Computed values

When hexagonal lithium disulfide (LiS) in P6_3/mmc (ε_biax = +1.5% in the (0001) plane) is calculated with MS-PBEl, the volume is 17.3 Å^3/atom. When tetragonal silver copper vanadium selenide (AgCu2VSe4) in P-42m is calculated with optB88-vdW, the hole eff. mass (directional harmonic avg.) is 0.690 m_0. We ran PBEsol on cubic CoIrAl intermetallic in F-43m (spiral magnetic structure, 120° turn angle) and found that its average nearest-neighbor distance ⟨dNN⟩ is 2.469 Å. We ran mBEEF on orthorhombic indium monosulfide (InS) in Pnnm (sheared by +3% between the [010] and [001] axes) and found that its electron band mass is 0.41 m_0. When unstrained InS (orthorhombic, Pnnm) is measured, the electron mass is 0.4 m_e.